DFT results

DFT-LDA run on Ag3Cl2F in I4/mmm (remark: doubtful: it includes the strain energy of another functional's geometry) finished: ΔE_mix vs. Fm-3m AgF and Fm-3m AgCl = -5.774 meV/atom